optB86b-vdW gives orthorhombic Mn2RuSi (Pmmm, #47) (remark: doubtful) a theoretical energy gap of 0.0 eV.

MS-PBEl gives Ca2HfZrN4 (P2/m) a directionally averaged hole effective mass (harmonic mean) of 0.400 mₑ.

rev-vdW-DF2 gives cubic Ti4PdPt3Ge4 (P-43m, #215) a ΔEf of -0.8 eV per atom.

PET-MAD-S 1.6 (machine-learned potential) gives orthorhombic LiInF4 (Cmmm, #65) a K0 of 67 GPa.